DFT results

potassium germanium trichloride (KGeCl3) (space group P-1), neutral native germanium interstitial (Ge_i), 30 atoms per supercell, pure elements as reference by DFT (LDA) (remark: doubtful: it includes the strain energy of another functional's geometry) => defect formation energy 1.47 eV
delafossite AgInO2 (space group R-3m) by DFT-HSE06 => mean electron mass 0.32 electron masses
stannite-type copper zinc tin sulfide by DFT-HSE06 => calculated widest gap near the Fermi level 1.221 eV, calculated gap between filled and empty levels 1.221 eV
RbCrVCl6, film, in (11-20) orientation,, ca. 9 Å thick by DFT-HSE06 => largest spin moment on one atom 3.244 μB
SnGe5 (space group P-3m1), neutral vacant tin site (Va_Sn), 36-atom host supercell, Ge-rich regime by PET-MAD-S 1.6 (machine-learned potential) => defect formation energy 0.13 eV
BiSO (space group I4/mmm) by DFT-PBEsol (remark: doubtful: the gap is so narrow that the bands may be inverted) => mean electron mass 0.33 electron masses
Ti5Ru4Zn (space group P4/mmm), neutral zinc on the titanium site (Zn_Ti) (site 3 of 3), calculated in a cell of 40 atoms by DFT-HSE06 => density of states within about 0.4 eV of the Fermi level 0.250 states/eV per atom
MgPd8 (space group I4/mmm), (1 0 0)-oriented surface, thickness t = 8.2 Å by DFT (LDA) => density of states within about 0.2 eV of the Fermi level 1.544 states/eV per atom
Y3Pd12In (space group P4/mmm), neutral Y vacancy (site 1 of 2), 32-atom cell by DFT-r2SCAN => density of states within about 0.4 eV of the Fermi level 0.671 states/eV per atom
Ba5As2 (space group C2/c), (0 0 1)-oriented surface, thickness t = 8.6 Å by DFT-HSE06 (remark: doubtful: it includes the strain energy of another functional's geometry) => surface energy 0.40 J/m²
YNiSi (space group I41md), neutral vacant yttrium site (Va_Y), calculated in a cell of 30 atoms by DFT-r2SCAN => mean outward shift of the defect site's first shell of neighbours -0.008 Å, largest shift of a host atom 0.044 Å
MgPd7As2Te2 (space group I4/mmm), tellurium-site selenium (Se_Te), 1 of 4 replaced by DFT-HSE06 (remark: doubtful: it includes the strain energy of another functional's geometry) => substitution energy 0.39 eV
Ca4GeTe3S2 (space group P1) by DFT-HSE06 => energy of formation -1.56 eV per atom
CuPN2 (space group I-42d), copper-site iridium (Ir_Cu), 1 of 10 replaced by AM05 (remark: doubtful: it includes the strain energy of another functional's geometry) => substitution energy 3.69 eV
Fe3Pt2Ni7 (space group P-4m2), iron-site cobalt (Co_Fe) (next to 8 Ni and 4 Pt), 16.7% Co doping by DFT-r2SCAN => lattice constant a 3.613 Å, lattice constant c 10.81 Å, change in volume per atom -0.317 %
HfZrSbAs (space group P63mc), neutral vacant antimony site (Va_Sb), calculated in a cell of 32 atoms by BEEF-vdW => density of states within about 0.4 eV of the Fermi level 0.418 states/eV per atom
Nb2MoNi (space group P4/mmm), (1 1 0)-oriented surface, thickness t = 9.1 Å by MS-PBEl => work function 4.37 eV
Rh2ZnGe (space group P4/mmm), (110) surface, 4.2 Å film by r2SCAN+D3(BJ)-ATM => work function 4.76 eV
Al5NAs4 (space group Cm), (0 1 0)-oriented surface, thickness t = 3.8 Å by DFT-HSE06 => calculated band gap 2.79 eV
Hf2Ta4Si3Ge (space group Amm2) by MS2 (remark: doubtful: it includes the strain energy of another functional's geometry) => energy of formation -0.55 eV per atom
MgSnP2O8 (space group C2/m), phosphorus-site germanium (Ge_P), 1 of 6 replaced by DFT-PBEsol => calculated widest gap near the Fermi level 2.580 eV, calculated gap between filled and empty levels 0.294 eV
Nb2In5, film, in (100) orientation,, ca. 10 Å thick by DFT (LDA) => work function 4.47 eV
CsYbS2 (space group P63/mmc), As substituting for S, 1 in 16 by DFT-r2SCAN (remark: doubtful) => substitution energy 2.65 eV
HfGaAl2 (space group I4/mmm), aluminum-site cadmium (Cd_Al), 1 of 18 replaced by PET-OMAD-S (machine-learned potential) => substitution energy 0.73 eV